Simulation summary

Crystal; Symmetry; Functional; Energy of mixing from TaCr2 and NbCr2 in the Fd-3m structure [meV/atom]
Cr4NbTa; I-4m2, No. 119; PET-OMat-S (machine-learned potential); -1.238